| Compound | Space group | experiment | Method | Result |
|---|---|---|---|---|
| spinel cadmium indium sulfide | - | smallest direct gap = 2.62 eV (spinel, 300 K, allowed transition, optical) | r²SCAN | computed least direct gap 1.88 eV |
| lithium monoboride | #166 | - | r²SCAN | volume 11.5 Å³ per atom |
| HfTaC2 | P4/mmm | - | r²SCAN | volume 11.7 Å³ per atom |
| Ru2Pd2Be3 | #139 | - | isotropic Eliashberg theory in PBEsol | superconducting temperature by isotropic Eliashberg theory 1.8 K |